Computed values

α-Al2O3 (R-3c), substitutional Ir impurity at the Al site, charge +3, spin 3/2, about C3 symmetry, nucleus: Ir with 6 O at 1.87 to 1.94 Å, part of the defect and with the most spin by HSE06 (remark: transition-metal guests' couplings missed their lab check; the orbital term is left out, and may be large; the isotropic part lacks core polarization; in a test radical the isotropic part was over 25% off the all-electron value) → anisotropic ¹⁹³Ir hyperfine constant b (A∥ = a + 2b) 0.02 MHz
wurtzite AlN (P63mc), Ir on Al's site, charge -2, spin 1, about C3v symmetry, nucleus: Ir with 4 N at 2.03 to 2.25 Å, part of the defect and with the most spin by PBEsol on HSE06 geometries (remark: transition-metal guests' couplings missed their lab check; the orbital term is left out, and may be large; the isotropic part lacks core polarization) → anisotropic ¹⁹³Ir hyperfine constant b (A∥ = a + 2b) -4.43 MHz